Simulation summary

We ran DFT (r2SCAN) on SiSn9 (I-4, tetragonal) (remark: doubtful: two programs disagree under PBEsol) and found that its ρ_calc is 5.428 g cm⁻³.

When In2BP2Sb (P3m1) is calculated with DFT (r2SCAN) (remark: doubtful), the mean density of states in a window of roughly ±0.2 eV centred on E_F is 0.170 states/eV per atom.